DFT results

formula & symmetry & functional & result \\
\hline
WPtCu & P4/nmm & r2SCAN & ε2 at 0.5 eV excluding the intraband (Drude) term 37; ε2 at 0.75 eV excluding the intraband (Drude) term 45; ε2 at 1 eV excluding the intraband (Drude) term 54; ε2 at 1.25 eV excluding the intraband (Drude) term 45; ε2 at 1.5 eV excluding the intraband (Drude) term 38; ε2 at 2 eV excluding the intraband (Drude) term 35 \\
Mg3Au2Ga3 & Cmcm, no. 63 & r2SCAN & ε2 at 3 eV excluding the intraband (Drude) term 14; ε2 at 5 eV excluding the intraband (Drude) term 3.3 \\
SrAu2As4 & Fddd & r²SCAN+rVV10 & ε2 at 3 eV excluding the intraband (Drude) term 19; ε2 at 5 eV excluding the intraband (Drude) term 10 \\
ScCrRh2 & P4/mmm, no. 123 & r2SCAN & ε2 at 0.5 eV excluding the intraband (Drude) term 102; ε2 at 0.75 eV excluding the intraband (Drude) term 62; ε2 at 1 eV excluding the intraband (Drude) term 48; ε2 at 1.25 eV excluding the intraband (Drude) term 26; ε2 at 1.5 eV excluding the intraband (Drude) term 20; ε2 at 2 eV excluding the intraband (Drude) term 22 \\
CoPt3 & C2/m, no. 12 & r2SCAN & ε2 at 0.5 eV excluding the intraband (Drude) term 115; ε2 at 0.75 eV excluding the intraband (Drude) term 69; ε2 at 1 eV excluding the intraband (Drude) term 59; ε2 at 1.25 eV excluding the intraband (Drude) term 48; ε2 at 1.5 eV excluding the intraband (Drude) term 36; ε2 at 2 eV excluding the intraband (Drude) term 24 \\
SrPdGaSi2 & I-4m2 & r2SCAN & ε2 at 0.5 eV excluding the intraband (Drude) term 14; ε2 at 0.75 eV excluding the intraband (Drude) term 28; ε2 at 1 eV excluding the intraband (Drude) term 19; ε2 at 1.25 eV excluding the intraband (Drude) term 12; ε2 at 1.5 eV excluding the intraband (Drude) term 23; ε2 at 2 eV excluding the intraband (Drude) term 17 \\
LaIrGe2 & Cmcm, no. 63 & r2SCAN & ε2 at 0.5 eV excluding the intraband (Drude) term 40; ε2 at 0.75 eV excluding the intraband (Drude) term 28; ε2 at 1 eV excluding the intraband (Drude) term 22; ε2 at 1.25 eV excluding the intraband (Drude) term 19; ε2 at 1.5 eV excluding the intraband (Drude) term 16; ε2 at 2 eV excluding the intraband (Drude) term 14 \\
ZrNbW14 & Cmmm, no. 65 & r2SCAN & ε2 at 3 eV excluding the intraband (Drude) term 20; ε2 at 5 eV excluding the intraband (Drude) term 21 \\
Ti2NiC & Cmcm & r2SCAN & ε2 at 0.5 eV excluding the intraband (Drude) term 29; ε2 at 0.75 eV excluding the intraband (Drude) term 19; ε2 at 1 eV excluding the intraband (Drude) term 16; ε2 at 1.25 eV excluding the intraband (Drude) term 17; ε2 at 1.5 eV excluding the intraband (Drude) term 21; ε2 at 2 eV excluding the intraband (Drude) term 23 \\
YPd2GeSi & P4/nmm, no. 129 & r2SCAN & ε2 at 3 eV excluding the intraband (Drude) term 7.9; ε2 at 5 eV excluding the intraband (Drude) term 7.8 \\
Sr2Zn3AlGe4 & P-4m2, no. 115 & r2SCAN & ε2 at 3 eV excluding the intraband (Drude) term 23; ε2 at 5 eV excluding the intraband (Drude) term 7.2 \\
NiSn2Te2F2 & P-4m2, no. 115 & r2SCAN & ε2 at 3 eV excluding the intraband (Drude) term 11; ε2 at 5 eV excluding the intraband (Drude) term 7.6 \\